RhAl4Ge (I41/amd)
functional: LDA
electronic density of states near the Fermi level (within about 0.4 eV): 0.271 states/eV per atom

orthorhombic MgCdO₂ (magnesium cadmium oxide) (#59), (010)-oriented surface, 9.0 Å film
functional: MACE-MPA-0 (machine-learned potential)
surface energy per unit area: 0.56 J m-2